Calculated properties

With PBEsol, we obtain for ZnNi2O4 in Imma (-0.75% uniaxial strain along [100]) a DOS within ~0.4 eV of EF of 0.585 states/eV per atom, a highest spin moment of any atom of 0.727 μB, an energy relative to the unstrained structure of 2.929 meV per atom, a longitudinal stress in uniaxial tension (+) or compression (−) of -0.831 GPa and a spin polarization near EF of 0.71 %.
Calculations on HfGa4 in Im-3m with PBEsol yield a DOS within ~0.4 eV of EF of 0.999 states/eV per atom.
Calculations on hexagonal W3ReSe8 (tungsten rhenium selenide) in P-6m2 (1.5 GPa) with PBE+D3(BJ) (remark: doubtful: the average over energy may be far from the value at the Fermi level itself, and can even change the other way) yield a DOS within ~0.4 eV of EF of 0.247 states/eV per atom.
Calculations on HfZr3N4 in P-3m1 (at 12 GPa) with r²SCAN+rVV10 yield a DOS within ~0.4 eV of EF of 0.238 states/eV per atom.
With PBEsol, we obtain for orthorhombic Ta2Si2CGe3 in Cmm2 (remark: doubtful: the cell's symmetry or starting geometry may have kept it from a lower structure) a DOS within ~0.4 eV of EF of 0.451 states/eV per atom.
With rSCAN, we obtain for rhombohedral ordered Si3.5Ge1.5C2 in R3m (1.5 GPa) a DOS within ~0.4 eV of EF of 0.223 states/eV per atom.
Calculations on orthorhombic BaAuFeAs2 (barium gold iron arsenide) in F222 with RPBE yield a DOS within ~0.4 eV of EF of 0.412 states/eV per atom and a highest spin moment of any atom of 3.029 μB.
With PBE, we obtain for monoclinic Co6HfZr2Si6 (cobalt hafnium zirconium silicide) in C2/m (-1.5% strain applied along the [100] axis) a DOS within ~0.4 eV of EF of 0.599 states/eV per atom, an energy relative to the unstrained structure of 2.670 meV per atom and a longitudinal stress in uniaxial tension (+) or compression (−) of -4.009 GPa.
Calculations on hexagonal TaW2HfSe8 (tantalum tungsten hafnium selenide) in P-6m2 with rSCAN yield a DOS within ~0.4 eV of EF of 0.270 states/eV per atom.
With PBE, we obtain for ZrSi5C4Ge2 in Pmm2 (remark: doubtful: the average over energy may be far from the value at the Fermi level itself, and can even change the other way) a DOS within ~0.4 eV of EF of 0.203 states/eV per atom.
Calculations on tetragonal NbO4 (niobium oxide) in P4/mcc with PBE yield a DOS within ~0.4 eV of EF of 0.223 states/eV per atom and a frequency of the highest optical mode at Γ in the computed cell of 677.0 1/cm.
With PBE, we obtain for monoclinic HfZr4Ti3Si8 (hafnium zirconium titanium silicide) in Pm ((001)-plane biaxial strain: -1.5%) a DOS within ~0.4 eV of EF of 0.351 states/eV per atom, an energy relative to the unstrained structure of 7.629 meV per atom and a mean in-plane normal stress in the tension-positive convention of -4.952 GPa.